We ran PBEsol on Ra4S3O in C2/m and found that its polycrystalline transverse sound velocity is 1.573 km s⁻¹, its θD from elastic constants is 167.7 K and its hole conductivity effective mass (directional harmonic mean) is 0.460 m_e.